Calculated properties

When monoclinic ordered Hf0.5Ti0.5Br4 (P2, no. 3) is calculated with PBE+D3(BJ), the volume is 31 Å³ per atom.

When tetragonal SnZr2Ba3O9 (P4/mmm, no. 123) (at 3 GPa) is calculated with PET-OMat-S (machine-learned potential), the volume is 15 Å³ per atom.

When orthorhombic CrCuSi2O6 (C222, no. 21) is calculated with PBE+U, the volume is 15 Å³ per atom.

When CoRh (P-6m2) is calculated with MACE-MPA-0 (machine-learned potential), the volume is 13 Å³ per atom.

We ran PET-OMat-S (machine-learned potential) on BaSc2HfO6 (P4/mmm) and found that its volume is 13 Å³ per atom.

We ran GGA-PBEsol on tetragonal AuCs2F4 (I4/mmm, no. 139) and found that its volume is 22 Å³ per atom.

When trigonal ordered In0.5Ga0.5As (P3m1, no. 156) is calculated with GGA-PBE, the volume is 27 Å³ per atom.

We ran MACE-MPA-0 (machine-learned potential) on orthorhombic AlB2N3 (Cmc2_1, no. 36) (-0.8% (010) biaxial strain) and found that its volume is 7 Å³ per atom.